Simulation summary

crystal, symmetry, theory, result
TlMnCrO6, C2, r2SCAN+U, field gradient Vzz (Tl) 6.62 ×10²¹ V/m²; field gradient's asymmetry (Tl) 0.85; field gradient Vzz (Mn) -2.64 ×10²¹ V/m²; field gradient's asymmetry (Mn) 0.16; quadrupole coupling size (Mn) 21.1 MHz; highest NQR line (Mn) 6.29 MHz
KPtPS4, I4/mcm, r2SCAN+rVV10, field gradient Vzz (K) 1.06 ×10²¹ V/m²; field gradient's asymmetry (K) 0.00; quadrupole coupling size (K) 1.55 MHz; highest NQR line (K) 0.774 MHz; field gradient Vzz (P) -2.00 ×10²¹ V/m²; field gradient's asymmetry (P) 0.00
AgMn3I8, C2/m, r2SCAN+U+rVV10, field gradient Vzz (Ag) -0.29 ×10²¹ V/m²; field gradient's asymmetry (Ag) 0.93
VB3, C2/m, DFT (r2SCAN), field gradient Vzz (V) -3.71 ×10²¹ V/m²; field gradient's asymmetry (V) 0.29; quadrupole coupling size (V) 4.66 MHz; highest NQR line (V) 0.990 MHz
potassium manganese chloride (KMnCl3), Pnma, r2SCAN+U, field gradient Vzz (K) -0.88 ×10²¹ V/m²; field gradient's asymmetry (K) 0.96; quadrupole coupling size (K) 1.28 MHz; highest NQR line (K) 0.732 MHz; field gradient Vzz (Mn) -2.63 ×10²¹ V/m²; field gradient's asymmetry (Mn) 0.78
Ag2OF, Imma, DFT (r2SCAN), field gradient Vzz (O) 5.81 ×10²¹ V/m²; field gradient's asymmetry (O) 0.94; quadrupole coupling size (O) 3.59 MHz; highest NQR line (O) 0.961 MHz; field gradient Vzz (F) 6.04 ×10²¹ V/m²; field gradient's asymmetry (F) 0.92
Ag2NiMn2S6, C2/m, DFT (r2SCAN), field gradient Vzz (Mn) 0.64 ×10²¹ V/m²; field gradient's asymmetry (Mn) 0.52; quadrupole coupling size (Mn) 5.14 MHz; highest NQR line (Mn) 1.47 MHz
BiMgVO5, P2_1/c, DFT (r2SCAN), field gradient Vzz (Bi) -62.3 ×10²¹ V/m²; field gradient's asymmetry (Bi) 0.49; quadrupole coupling size (Bi) 636 MHz; highest NQR line (Bi) 104 MHz; field gradient Vzz (Mg) 0.74 ×10²¹ V/m²; field gradient's asymmetry (Mg) 0.67
K2BiPuS4, P2/m, r2SCAN+rVV10, field gradient Vzz (Bi) 5.30 ×10²¹ V/m²; field gradient's asymmetry (Bi) 0.74; quadrupole coupling size (Bi) 54.1 MHz; highest NQR line (Bi) 8.60 MHz
BaZrWN4, P2_1/m, DFT (r2SCAN), field gradient Vzz (Ba) -21.9 ×10²¹ V/m²; field gradient's asymmetry (Ba) 0.00; quadrupole coupling size (Ba) 125 MHz; highest NQR line (Ba) 62.5 MHz; field gradient Vzz (Zr) -9.33 ×10²¹ V/m²; field gradient's asymmetry (Zr) 0.24
La3Cu2Zn3, Cmcm, DFT (r2SCAN), field gradient Vzz (Cu) 5.66 ×10²¹ V/m²; field gradient's asymmetry (Cu) 0.07; quadrupole coupling size (Cu) 30.1 MHz; highest NQR line (Cu) 15.1 MHz
Dy6CoTe2, P-62m, r2SCAN+rVV10, field gradient Vzz (Co) 6.34 ×10²¹ V/m²; field gradient's asymmetry (Co) 0.00; quadrupole coupling size (Co) 64.4 MHz; highest NQR line (Co) 13.8 MHz; field gradient Vzz (Te) -9.12 ×10²¹ V/m²; field gradient's asymmetry (Te) 0.00
Y2Cu2Sn, Immm, DFT (r2SCAN), field gradient Vzz (Sn) 0.87 ×10²¹ V/m²; field gradient's asymmetry (Sn) 0.27
YSc2Zn2, P4/mbm, DFT (r2SCAN), field gradient Vzz (Zn) 4.93 ×10²¹ V/m²; field gradient's asymmetry (Zn) 0.07; quadrupole coupling size (Zn) 14.5 MHz; highest NQR line (Zn) 4.36 MHz
Hf4PdC3, R-3m, DFT (r2SCAN), field gradient Vzz (Pd) 1.80 ×10²¹ V/m²; field gradient's asymmetry (Pd) 0.00; quadrupole coupling size (Pd) 28.7 MHz; highest NQR line (Pd) 8.60 MHz
Ni2SiP, Pmmn, DFT (r2SCAN), field gradient Vzz (Ni) -2.96 ×10²¹ V/m²; field gradient's asymmetry (Ni) 0.13; quadrupole coupling size (Ni) 11.6 MHz; highest NQR line (Ni) 5.81 MHz; field gradient Vzz (Si) 2.13 ×10²¹ V/m²; field gradient's asymmetry (Si) 0.15
SrAg2Ta2O7, Immm, DFT (r2SCAN), field gradient Vzz (Ta) -7.65 ×10²¹ V/m²; field gradient's asymmetry (Ta) 0.23; quadrupole coupling size (Ta) 586 MHz; highest NQR line (Ta) 125 MHz
Mg3Au4Zn4, Immm, DFT (r2SCAN), field gradient Vzz (Zn) -5.37 ×10²¹ V/m²; field gradient's asymmetry (Zn) 0.40; quadrupole coupling size (Zn) 15.8 MHz; highest NQR line (Zn) 4.61 MHz
In2Ga3Sn, C2/c, DFT (r2SCAN), field gradient Vzz (In) 2.88 ×10²¹ V/m²; field gradient's asymmetry (In) 0.56; quadrupole coupling size (In) 53.8 MHz; highest NQR line (In) 8.73 MHz; field gradient Vzz (Sn) 5.13 ×10²¹ V/m²; field gradient's asymmetry (Sn) 0.53
NdFe4Al8, I4/mmm, DFT (r2SCAN), field gradient Vzz (Fe) -2.54 ×10²¹ V/m²; field gradient's asymmetry (Fe) 0.27
C9H10HoNO9, P-1, r2SCAN+rVV10, field gradient Vzz (N) -4.05 ×10²¹ V/m²; field gradient's asymmetry (N) 0.53; quadrupole coupling size (N) 2.00 MHz; highest NQR line (N) 1.77 MHz
Zr5AsP4, Immm, DFT (r2SCAN), field gradient Vzz (As) -2.81 ×10²¹ V/m²; field gradient's asymmetry (As) 0.19; quadrupole coupling size (As) 21.1 MHz; highest NQR line (As) 10.6 MHz
CsTlPbS2, C2/m, r2SCAN+rVV10, field gradient Vzz (Pb) -25.5 ×10²¹ V/m²; field gradient's asymmetry (Pb) 0.33
Mg14AgIn, P4/mmm, DFT (r2SCAN), field gradient Vzz (Ag) 1.95 ×10²¹ V/m²; field gradient's asymmetry (Ag) 0.00; field gradient Vzz (In) 2.78 ×10²¹ V/m²; field gradient's asymmetry (In) 0.00; quadrupole coupling size (In) 52.0 MHz; highest NQR line (In) 8.66 MHz